{"compound": "polar o-phase (Pca21) Hf0.5Zr0.5O2 (111) layer between two grounded Pt (111) contacts", "system": "6 cation planes thick, ordered alloy, fcc Pt strained to fit the film, abrupt single-domain model, polarization counted from cubic fluorite, with Nb in place of all the outermost cations and 1/2 O added for each outermost cation at its top interface, polarized away from the top interface, at the interface that the polarization points toward", "method": "r2SCAN+rVV10", "remark": "not checked against measurements; an electrode reconstructed", "areal density of Zr(film)–Pt(electrode) contacts [per nm²]": 13.3, "d_min(Zr_film–Pt_electrode) [Å]": 2.87, "mean interfacial bond length between film Zr and electrode Pt [Å]": 3.24}